DFT results

Calculations on a surface Cu atom (bonded to 8 Cu, and to O of the adsorbate; 0.1 Å above the adsorbate-free surface's top heavy atom) beside intact adsorbed N2O on pristine copper (100) substrate (0.99 nm⁻² coverage) with r²SCAN+rVV10 (remark: at best metastable, as a reacted form is lower) yield a lower end of the Cu–Cu bond-length range of 2.40 Å, a maximum bond distance r$_{max}$(Cu–Cu) of 2.82 Å and a distance from surface Cu to the bonded O atom of the adsorbate of 1.93 Å.